one-shot HSE06 on r²SCAN+rVV10 orbitals and geometries predicts that a free-standing Hf0.5Zr0.5O2 slab (parent phase: polar orthorhombic Pca21, orientation: (100), cation layers: 6) (polar axis c, Hf and Zr in alternate planes, 1×2 cell, bare, doped with 1 Ca for Hf and 1 O vacancy per 51 Å² cell, dopants in the outermost cation layer at the face with the lower vacuum level before doping) (remark: not checked against measurements) has a doping energy per Ca atom, rock-salt CaO source and m-HfO2 sink of -0.162 eV per Ca.